Simulation summary

trigonal V<sub>4</sub>Si<sub>2</sub>CN (P-3m1)
functional: MACE-MPA-0 (machine-learned potential)
elastic constant C44: 119.3 GPa
Poisson's ratio (Hill average): 0.262
longitudinal speed of sound in a polycrystal: 7.054 km/s
transverse speed of sound in a polycrystal: 4.008 km/s
elastic Debye temperature: 595.2 K

monoclinic CaGeCl<sub>4</sub> (C2/m)
functional: rev-vdW-DF2
theoretical smallest direct gap: 3.142 eV

trigonal Nb<sub>4</sub>V<sub>2</sub>Mo<sub>3</sub> (P-3m1), -1% (0001) biaxial strain
functional: SevenNet-l3i5 (machine-learned potential)
volume: 16.3 Å³/atom

trigonal YCu<sub>3</sub>P<sub>2</sub> (P-3m1)
functional: DFT-r2SCAN
bulk modulus: 122 GPa

monoclinic C<sub>8</sub>H<sub>4</sub>N<sub>2</sub>S<sub>2</sub> (P2<sub>1</sub>/c)
functional: optPBE-vdW
remark: doubtful: it includes the strain energy of another functional's geometry
formation energy: 0.01 eV/atom

triclinic C<sub>20</sub>H<sub>16</sub>Br<sub>2</sub> (P-1), at a pressure of 3 GPa
functional: DFT (LDA)
theoretical smallest direct gap: 3.169 eV

zircon-type ytterbium orthovanadate
functional: DFT-r2SCAN
remark: 4f levels left out
shear modulus (Hill average): 59.02 GPa
Young's modulus (Hill average): 157.2 GPa
elastic constant C11: 283.5 GPa
elastic constant C12: 61.16 GPa
elastic constant C13: 97.83 GPa

orthorhombic iron monoboride (Cmcm), ε = +1.5% along [010], all other strain components zero
functional: CHGNet 0.3.0 (machine-learned potential)
energy relative to the unstrained cell: 1.511 meV/atom
uniaxial stress, positive in tension: 3.957 GPa

orthorhombic ScAl<sub>2</sub>GaN<sub>4</sub> (Cmmm)
functional: SevenNet-l3i5 (machine-learned potential)
shear modulus (Hill average): 104.2 GPa
Young's modulus (Hill average): 270.8 GPa
Poisson's ratio (Hill average): 0.300
longitudinal speed of sound in a polycrystal: 8.658 km/s
transverse speed of sound in a polycrystal: 4.631 km/s
elastic Debye temperature: 724.6 K

cubic IrPd<sub>7</sub> (Fm-3m)
functional: GFN1-xTB (tight binding)
lowest optical phonon at the zone centre (negative if imaginary): 83.64 cm⁻¹

monoclinic Ge<sub>2</sub>SnCl<sub>7</sub>F (Cm)
functional: DFT-HSE06
remark: doubtful: it includes the strain energy of another functional's geometry
formation energy: -1.01 eV/atom

orthorhombic B<sub>6</sub>NP<sub>5</sub> (Pmm2), -3% (001) biaxial strain
functional: DFT-PBEsol
hole mass (harmonic mean over directions): 0.334 m_e
median energy of the optical transitions: 6.254 eV
energy relative to the unstrained cell: 26.36 meV/atom
mean in-plane stress, positive in tension: -13.82 GPa

trigonal RbLiPbF<sub>6</sub> (P312)
functional: evGW@r2SCAN
theoretical smallest direct gap: 8.866 eV

KTaN2 (Fd-3m)
functional: DFT-HSE06
onset of strong absorption (10 per μm): 3.209 eV
reflectance at 589 nm: 17.12 %
refractive index at 589 nm: 2.412
extinction coefficient at 589 nm: 0.000
refractive index at 193 nm: 1.791
extinction coefficient at 193 nm: 0.835

cubic Ta<sub>7</sub>Fe (Im-3m)
functional: HSE12s
remark: without LO-TO splitting
highest zone-center phonon frequency: 206 cm-1

tetragonal PtNi<sub>6</sub>Cu (P4/mmm)
functional: HSE12
remark: doubtful
volume: 12.4 Å³/atom